Ni₆Pd₃Fe₂Mn (Pmm2), biaxially strained by +2.4% in the (001) plane
functional: vdW-DF-C09
net spin moment: 1.2 μB/atom